Calculated properties

We ran MACE-MPA-0 (machine-learned potential) on the point defect O_i⁰ in Sc12TiIn3 (space group No. 123) (32-atom cell, μ_i = μ_i(pure element)) and found that its E_form is -6.4 eV.